DFT results

Within r2SCAN+rVV10, RbZnSb (P63/mmc) is found to have an average volume per atom of 33 Å³/atom.